Simulation summary

Calculations on the aqueous cleavage of the Si-O bond of Si(OH)3-OH by HF with H3O⁺ (3 further explicit waters, etchant at 1 mol/L, its parts already together, an alternative to the lowest path found, associative path) with LC-ωPBE-D3(BJ)/SMD//B3LYP-D4 (remark: this method missed its lab check) yield a maximum Gibbs energy rise from the reactants or any minimum to a later transition state at 25 °C of 67.4 kJ/mol.
Calculations on the wet-etch step in which HF in water breaks the Ga-P bond of the GaP cluster model Ga(OH)$_{2}$(H$_{2}$O)-PH$_{2}$ (3 further explicit waters, etchant at 1 mol/L, a path on which the metal first binds the new group) with ωB97M-V/SMD//B3LYP-D4 (remark: this method missed its lab check; the metal has fewer neighbors than in many solids, so may react far more easily than its film; the metal may hold too few waters; ωB97M-V's barriers on metals are below measured ones) yield a maximum Gibbs energy rise from the reactants or any minimum to a later transition state at 25 °C of 75.8 kJ/mol and a log10 k (Eyring, per bond, k in s⁻¹, 25 °C, 1 M etchant) of -0.5.